Simulation summary

the gas-phase dissociative ionization e⁻ + ZnEt(iPr) → Zn(iPr)⁺ + C2H5 + 2 e⁻ was studied in CCSD(T)//ωB97X-D3(BJ) (remark: not checked against measurements), where its minimum energy thermochemically required for the reaction at 0 K equals 9.60 eV.